According to r2SCAN+rVV10, ScHO₂ [Cmc2₁] (remark: doubtful) has a hole effective mass (harmonic mean over directions) of 1.083 m0.